Task: estimate the DFT (PBEsol) result for GeTiO4 in P6_3mc, no. 186.
Answer: heat of formation -2.33 eV/atom

Task: estimate the DFT (PBEsol) result for MoW2TaSe8 in P3m1, no. 156 (-3.6% biaxial strain parallel to (0001)).
Answer: calculated electronic band gap 0.00 eV

Task: estimate the GFN1-xTB (tight binding) result for ScIn5N6 in P31m, no. 157.
Answer: single-crystal elastic constant C44 18.47 GPa, VRH Poisson's ratio 0.347, speed of sound (longitudinal, polycrystalline) 4.178 km s⁻¹, polycrystalline shear wave velocity 2.021 km s⁻¹ and elastic-constant Debye temperature T_D 276.7 K

Task: estimate the PBE+D3(BJ) result for ordered TiPtS0.5Se3.5 in P3m1, no. 156.
Answer: average volume per atom 20.4 A^3/atom

Q: What does DFT (PBEsol) give for Sn3Sr2BaO9 in P4/mmm, no. 123 (biaxially strained by +3% in the (001) plane, cell otherwise fixed)?
A: The ⟨d_NN⟩ is 2.241 angstrom, the min. Sn–1NN distance is 2.028 angstrom and the distance from Sn to its farthest first-shell neighbor is 2.104 angstrom.

Task: estimate the DFT (PBEsol) result for GaLi3 in Fm-3m, no. 225 (remark: without LO-TO splitting).
Answer: highest-frequency Γ mode without LO–TO splitting 388 cm⁻¹

Q: What does DFT (r2SCAN) give for anatase-type ZrO2 (remark: doubtful: it includes the strain energy of another functional's geometry)?
A: The relative total energy (C2/m phase taken as zero) is -42.88 meV/atom.

Task: estimate the DFT (PBE) result for α-Pd3Nb (+0.8% biaxial strain parallel to (100)).
Answer: electronic DOS in a window of about ±0.2 eV centered on the Fermi energy 0.496 states/eV per atom, Fermi velocity averaged over the Fermi surface 4.421 10⁵ m/s, energy difference ΔE with respect to the unstrained lattice 1.288 meV/atom and average in-plane stress (tensile positive) 1.706 GPa

Task: estimate the DFT (PBEsol) result for NiCo5Fe6 in Cmmm, no. 65 (+1% biaxial strain parallel to (001)).
Answer: total magnetic moment per atom 2.14 Bohr magnetons per atom

Q: What does PBEsol+SOC give for Al3PAs2 in Imm2, no. 44 (under uniaxial strain of +2% in the [010] direction)?
A: The hole effective mass (harmonic mean over directions) is 0.272 m0.

Task: estimate the DFT (PBEsol) result for ordered Hf0.5Zr0.25Ti0.25O2 in Pm, no. 6 (+1.5% biaxial strain parallel to (001)).
Answer: average volume per atom 11.2 A^3/atom

Q: What does r2SCAN+D3(BJ)-ATM give for Sc3B5N8 in P3m1?
A: The heat of formation is -0.51 eV/atom.

Task: estimate the PET-OMat-S (machine-learned potential) result for VSrO2Se in P4/mmm, no. 123.
Answer: single-crystal elastic constant C44 32.36 GPa and VRH Poisson's ratio 0.307

Task: estimate the DFT (PBE) result for ordered Sc0.5In0.5N in R-3m, no. 166 (biaxially strained by +2% in the (0001) plane, cell otherwise fixed).
Answer: min. optical phonon freq. at Γ (imag. as negative) 109.5 cm⁻¹ and orientationally averaged electronic relative permittivity ε_r,∞ 9.638

Task: estimate the MACE-MPA-0 (machine-learned potential) result for Ni3Pt3Pd2 in Pmmm, no. 47 (remark: without LO-TO splitting).
Answer: highest-frequency Γ mode without LO–TO splitting 225 cm⁻¹

Q: What does DFT (PBEsol) give for rock salt SnS (remark: doubtful)?
A: The relative total energy (Pnma phase taken as zero) is 35.05 meV/atom.